Compound; Symmetry; System; Theory; Result
Sc4GeAsTe2; P2/m; -; PBEsol+SOC; calculated band gap 0.00 eV
Cu2ZnGa2S5; Cm; +2.4% biaxial strain in the (010) plane; DFT-r2SCAN; "hole effective mass m_h* harmonically averaged over directions 0.829 m_0; direction-averaged in-plane stress σ_ip (positive for tension) 3.643 GPa"
SnZn4SSe4; R3m; -; rev-vdW-DF2; E_form -0.47 eV atom⁻¹
Ag2CaCl4; C2/m; on the lattice of Ag2CaBr4; DFT-r2SCAN; Debye temperature from elastic constants 144.4 K